| compound | symmetry | theory | result |
|---|---|---|---|
| orthorhombic ordered In0.5Al0.5N | Pna21 | Boltzmann equation in r2SCAN | share of the lattice thermal conductivity that is tunnelling between modes at 300 K by the Boltzmann equation in r2SCAN 0.00 %; ratio of the best direction's lattice thermal conductivity to the worst's at 300 K by the Boltzmann equation in r2SCAN 1.08; lattice thermal conductivity in its worst direction at 300 K by the Boltzmann equation in r2SCAN 49.74 W/(m K); mean width of the phonons, as a share of their frequency, at 300 K by the Boltzmann equation in r2SCAN 0.40 %; mean lattice thermal conductivity in r2SCAN at 300 K 52.06 W/(m K) |
| tetragonal Cd3Mg2S4Te | I-4m2 | Boltzmann equation in r2SCAN | share of the lattice thermal conductivity that is tunnelling between modes at 300 K by the Boltzmann equation in r2SCAN 2.29 %; ratio of the best direction's lattice thermal conductivity to the worst's at 300 K by the Boltzmann equation in r2SCAN 2.56; lattice thermal conductivity in its worst direction at 300 K by the Boltzmann equation in r2SCAN 2.15 W/(m K); mean width of the phonons, as a share of their frequency, at 300 K by the Boltzmann equation in r2SCAN 1.78 %; mean lattice thermal conductivity at 300 K by the Boltzmann equation in r2SCAN 4.38 W/(m K); mean lattice thermal conductivity in r2SCAN at 300 K in grains of 20 nm 1.67 W/(m K) |
| CdGe2O5 | P-1 | Boltzmann equation in r2SCAN+rVV10 | share of the lattice thermal conductivity that is tunnelling between modes at 300 K by the Boltzmann equation in r2SCAN 11.00 %; ratio of the best direction's lattice thermal conductivity to the worst's at 300 K by the Boltzmann equation in r2SCAN 1.44; lattice thermal conductivity in its worst direction at 300 K by the Boltzmann equation in r2SCAN 3.66 W/(m K); mean width of the phonons, as a share of their frequency, at 300 K by the Boltzmann equation in r2SCAN 2.10 %; mean lattice thermal conductivity at 300 K by the Boltzmann equation in r2SCAN 4.37 W/(m K) |
| monoclinic GeLi2O4Zn | Pc | Boltzmann equation in r2SCAN | share of the lattice thermal conductivity that is tunnelling between modes at 300 K by the Boltzmann equation in r2SCAN 1.69 %; ratio of the best direction's lattice thermal conductivity to the worst's at 300 K by the Boltzmann equation in r2SCAN 1.23; lattice thermal conductivity in its worst direction at 300 K by the Boltzmann equation in r2SCAN 12.34 W/(m K); mean width of the phonons, as a share of their frequency, at 300 K by the Boltzmann equation in r2SCAN 1.09 %; mean lattice thermal conductivity at 300 K by the Boltzmann equation in r2SCAN 13.51 W/(m K); mean lattice thermal conductivity in r2SCAN at 300 K in grains of 20 nm 3.4 W/(m K) |
| orthorhombic AlBa3P3 | Cmce | Boltzmann equation in r2SCAN+rVV10 | share of the lattice thermal conductivity that is tunnelling between modes at 300 K by the Boltzmann equation in r2SCAN 11.76 %; ratio of the best direction's lattice thermal conductivity to the worst's at 300 K by the Boltzmann equation in r2SCAN 1.20; lattice thermal conductivity in its worst direction at 300 K by the Boltzmann equation in r2SCAN 1.37 W/(m K); mean width of the phonons, as a share of their frequency, at 300 K by the Boltzmann equation in r2SCAN 2.65 %; mean lattice thermal conductivity in r2SCAN with dispersion forces at 300 K 1.52 W/(m K) |
| GaTaO4 | Pnc2 | Boltzmann equation in r2SCAN | share of the lattice thermal conductivity that is tunnelling between modes at 300 K by the Boltzmann equation in r2SCAN 7.38 %; ratio of the best direction's lattice thermal conductivity to the worst's at 300 K by the Boltzmann equation in r2SCAN 1.50; lattice thermal conductivity in its worst direction at 300 K by the Boltzmann equation in r2SCAN 5.05 W/(m K); mean width of the phonons, as a share of their frequency, at 300 K by the Boltzmann equation in r2SCAN 2.49 %; mean lattice thermal conductivity at 300 K by the Boltzmann equation in r2SCAN 6.70 W/(m K); mean lattice thermal conductivity in r2SCAN at 300 K in grains of 20 nm 3.08 W/(m K) |
| double perovskite Ba2NbO6Sc | - | Boltzmann equation in r2SCAN | share of the lattice thermal conductivity that is tunnelling between modes at 300 K by the Boltzmann equation in r2SCAN 7.22 %; ratio of the best direction's lattice thermal conductivity to the worst's at 300 K by the Boltzmann equation in r2SCAN 1.00; lattice thermal conductivity in its worst direction at 300 K by the Boltzmann equation in r2SCAN 6.96 W/(m K); mean width of the phonons, as a share of their frequency, at 300 K by the Boltzmann equation in r2SCAN 2.23 %; mean lattice thermal conductivity in r2SCAN at 300 K 7 W/(m K) |
| monoclinic Hf3O8Sn | P2 | Boltzmann equation in r2SCAN | share of the lattice thermal conductivity that is tunnelling between modes at 300 K by the Boltzmann equation in r2SCAN 3.00 %; ratio of the best direction's lattice thermal conductivity to the worst's at 300 K by the Boltzmann equation in r2SCAN 1.55; lattice thermal conductivity in its worst direction at 300 K by the Boltzmann equation in r2SCAN 8.48 W/(m K); mean width of the phonons, as a share of their frequency, at 300 K by the Boltzmann equation in r2SCAN 1.30 %; mean lattice thermal conductivity at 300 K by the Boltzmann equation in r2SCAN 11.41 W/(m K); mean lattice thermal conductivity in r2SCAN at 300 K in grains of 20 nm 4.21 W/(m K) |
| tetragonal Ga2MgN4Si | I-42m | Boltzmann equation in r2SCAN | share of the lattice thermal conductivity that is tunnelling between modes at 300 K by the Boltzmann equation in r2SCAN 0.16 %; ratio of the best direction's lattice thermal conductivity to the worst's at 300 K by the Boltzmann equation in r2SCAN 1.10; lattice thermal conductivity in r2SCAN at 300 K in the worst direction 81.0 W/(m K); mean width of the phonons, as a share of their frequency, at 300 K by the Boltzmann equation in r2SCAN 0.37 %; mean lattice thermal conductivity at 300 K by the Boltzmann equation in r2SCAN 86.24 W/(m K) |
| tetragonal Cu2GaInTe4 | I-4 | Boltzmann equation in r2SCAN | share of the lattice thermal conductivity that is tunnelling between modes at 300 K by the Boltzmann equation in r2SCAN 1.12 %; ratio of the best direction's lattice thermal conductivity to the worst's at 300 K by the Boltzmann equation in r2SCAN 1.04; lattice thermal conductivity in its worst direction at 300 K by the Boltzmann equation in r2SCAN 7.68 W/(m K); mean width of the phonons, as a share of their frequency, at 300 K by the Boltzmann equation in r2SCAN 1.23 %; mean lattice thermal conductivity at 300 K by the Boltzmann equation in r2SCAN 7.87 W/(m K) |
| Mg3CdS4 | P-43m | Boltzmann equation in r2SCAN | share of the lattice thermal conductivity that is tunnelling between modes at 300 K by the Boltzmann equation in r2SCAN 1.83 %; ratio of the best direction's lattice thermal conductivity to the worst's at 300 K by the Boltzmann equation in r2SCAN 1.00; lattice thermal conductivity in r2SCAN at 300 K in the worst direction 12.7 W/(m K); mean width of the phonons, as a share of their frequency, at 300 K by the Boltzmann equation in r2SCAN 0.94 %; mean lattice thermal conductivity at 300 K by the Boltzmann equation in r2SCAN 12.69 W/(m K) |
| tetragonal Ag2GeHgTe4 | I-4 | Boltzmann equation in r2SCAN+rVV10 | share of the lattice thermal conductivity that is tunnelling between modes at 300 K by the Boltzmann equation in r2SCAN 24.34 %; ratio of the best direction's lattice thermal conductivity to the worst's at 300 K by the Boltzmann equation in r2SCAN 1.43; lattice thermal conductivity in its worst direction at 300 K by the Boltzmann equation in r2SCAN 0.32 W/(m K); mean width of the phonons, as a share of their frequency, at 300 K by the Boltzmann equation in r2SCAN 7.26 %; mean lattice thermal conductivity at 300 K by the Boltzmann equation in r2SCAN 0.41 W/(m K) |